First-principles data

TaMg5O6 (C2/m) by DFT (LDA) (remark: doubtful: a missing or small moment may come from starting with too little spin, or none) => calculated band gap 0.00 eV
Co3Si (Pm-3m), +1.5% isotropic strain within the (111) plane by r2SCAN+SOC => calculated band gap 0.00 eV; vs measured: unstrained Co3Si (phase not stated): band gap = 0 eV (metallic, no gap)
ZrS2 (R-3m) by GW (G0W0 from r2SCAN) => calculated band gap 1.91 eV; vs measured: ZrS2 (phase not stated): band gap = 1.68 eV (single crystal, 298 K, indirect, E perpendicular to c, optical transmission)
CdI2-type silicon disulfide, +0.5% strain applied along the [11-20] axis by DFT (LDA) => calculated band gap 1.20 eV
Nb4Se3S5 (Cm) by HSE06+D3(BJ) => calculated band gap 0.00 eV
NiCoTa (Imma) by DFT-HSE06 => calculated band gap 0.00 eV
Si7C (I-42m), at 2.5 GPa by DFT-PBEsol => calculated band gap 0.22 eV
half-Heusler CoZrSb by DFT-HSE06 => calculated band gap 1.57 eV
ordered LiCl0.5I0.5 (I-42d) by DSH => calculated band gap 7.11 eV
Bi2Ba3O8 (R-3m) by DFT (LDA) => calculated band gap 1.37 eV
Hf2GaC (R-3m), -1.5% uniaxial strain along [11-20] by HISS => calculated band gap 0.00 eV
BaAuZn2 (R-3m), on the lattice of BaPdZn2 by DFT-HSE06 => calculated band gap 0.00 eV
PdAg5 (P-62m), keeping the Ag5In lattice by DFT-HSE06 => calculated band gap 0.00 eV
Al2WV3C2 (P3m1) by AM05+SOC => calculated band gap 0.00 eV
Cu2AuAgSr2Si4 (C222) by vdW-DF3-opt2 => calculated band gap 0.00 eV
WSrBa2O6 (Fm-3m) by DD-r2SCANH => calculated band gap 5.21 eV
CoPtSr2Si2 (P-4m2) by DFT-HSE06 => calculated band gap 0.00 eV
AuInS2 (P42/m) by DD-RSH-CAM => calculated band gap 4.50 eV
ordered Sr0.5Ca0.5S (R-3m), +3% isotropic strain within the (10-10) plane by WC => calculated band gap 2.25 eV
WRu3O8 (Immm) by r2SCAN+D3(BJ) => calculated band gap 0.00 eV
ordered AlAs0.2Sb0.8 (I-4), pressurized to 1.5 GPa by GW (G0W0 from HSE06) => calculated band gap 1.87 eV
CaSiN2 (calcium silicon nitride) (I-42d) by evGW0@r2SCAN => calculated band gap 6.08 eV; vs measured: CaSiN2 (orthorhombic, Pbca): optical gap = 4.16 eV (powder, diffuse reflection spectrum)
Sn2PtFeNb2 (I-42d), -1.5% isotropic strain within the (100) plane by r2SCANh => calculated band gap 1.11 eV
Ni2TiLa (Amm2) by DFT-HSE06 => calculated band gap 0.00 eV